isolated Cu⁰–Ge⁰ atom pair, lowest-energy state found, with respect to the isolated atoms
functional: scalar-relativistic Hartree-Fock
remark: not checked against measurements
interaction energy (0.25 Å apart): 9547.3 eV
interaction energy (0.3 Å apart): 6259.3 eV
interaction energy (0.35 Å apart): 4195.3 eV
interaction energy (0.4 Å apart): 2831.7 eV
interaction energy (0.45 Å apart): 1982.1 eV
interaction energy (0.5 Å apart): 1438.6 eV